## a-HfO$_{2}$ with a surface OH coverage of 6.7 per nm², reaction O-H* + Hf(OiPr)4 → O-Hf(OiPr)3* + iPrOH (Hf(OiPr)4 = tetraisopropoxohafnium) at a full inhibitor layer of (dimethylamino)trimethylsilane (bound by SiMe3(NMe2) + H* → SiC3H9* + C2H7N; 2.5 per nm²), less one molecule per cell,, surface cell area 1.19 nm², p = 10 Pa
transition-state theory on ωB97M-V//r2SCAN+rVV10 results
remark: not checked against measurements; one patch of a glass that a learned potential made; with estimated vibrations
log10 of the rate constant of the reaction from the adsorbed state in s⁻¹ (250 °C): 9.8